DFT results

| Crystal | Space group | System | Functional | Remark | Surface energy [J/m^2] |
|---|---|---|---|---|---|
| Co5Ga4Al | P4/mmm | (101) surface, 11.1 Å film | DFT (LDA) | doubtful: it includes the strain energy of another functional's geometry | 3.05 |